compound; symmetry; method; result
FeMn8Nb3; No. 156; r2SCAN; energy above hull 78 meV/atom
Ru5NiV6; No. 44; r2SCAN; "energy above hull 51 meV/atom; cohesive energy 5.62 eV/atom; states at Fermi level 0.75 per eV per atom; unenhanced Sommerfeld coefficient 21.2 mJ/(mol K²); density 9.12 g/cm³"
NiCoLaAs2; No. 119; r2SCAN; energy above hull 43 meV/atom
GaSm; No. 63; r2SCAN; energy above hull 0.0 meV/atom
RuMn5Nb6; No. 71; r2SCAN; energy above hull 87 meV/atom
HfTiMnIr; F-43m; r2SCAN; energy above hull 60 meV/atom
Sr3AlGe2; Pnma; r2SCAN; "energy above hull 44 meV/atom; cohesive energy 3.38 eV/atom; states at Fermi level 0.16 per eV per atom; unenhanced Sommerfeld coefficient 2.22 mJ/(mol K²); density 3.96 g/cm³"
In3Zn; No. 62; r2SCAN; energy above hull 55 meV/atom
AlFr2F6; No. 225; r2SCAN; "energy above hull 40 meV/atom; density 5.08 g/cm³; formation energy with spin-orbit coupling -3.047 eV/atom"
TaNp3Na4N8; No. 166; r2SCAN; energy above hull 39 meV/atom
Al4V2Ta; No. 139; r2SCAN; energy above hull 42 meV/atom
CsCl-type SmCd; Pm-3m; r2SCAN; energy above hull 0.0 meV/atom
Ca5Sb2As; No. 62; r2SCAN+rVV10; "energy above hull 0.0 meV/atom; cohesive energy 3.73 eV/atom; density 3.71 g/cm³; formation energy with spin-orbit coupling -1.268 eV/atom"
Mn8Nb3Zr; No. 8; r2SCAN; energy above hull 28 meV/atom
ZrSc5C4; No. 12; r2SCAN; "energy above hull 20 meV/atom; cohesive energy 6.29 eV/atom; states at Fermi level 0.19 per eV per atom; unenhanced Sommerfeld coefficient 4.5 mJ/(mol K²)"
CoFeSi; No. 164; r2SCAN; "energy above hull 38 meV/atom; cohesive energy 5.04 eV/atom; states at Fermi level 0.21 per eV per atom; unenhanced Sommerfeld coefficient 1.47 mJ/(mol K²); density 7.41 g/cm³"
Np2Tl3KTe6; No. 12; r2SCAN+rVV10; energy above hull 71 meV/atom
Ni2Pd9Zn; P4/mmm; r2SCAN; "energy above hull 42 meV/atom; states at Fermi level 1.02 per eV per atom; unenhanced Sommerfeld coefficient 28.9 mJ/(mol K²)"
La4GaAl3; Pmm2; r2SCAN; "energy above hull 37 meV/atom; states at Fermi level 0.62 per eV per atom; unenhanced Sommerfeld coefficient 11.60 mJ/(mol K²)"
SrSbTe2F; No. 129; r2SCAN+rVV10; energy above hull 36 meV/atom
Mn5CaO7; No. 11; r2SCAN+U; "energy above hull 36 meV/atom; density 4.86 g/cm³"
In5Rh; No. 140; r2SCAN; energy above hull 13 meV/atom
ordered Ba0.5Ca0.5Rh2; No. 216; r2SCAN; energy above hull 78 meV/atom
Rh2NiBa; No. 160; r2SCAN; energy above hull 52 meV/atom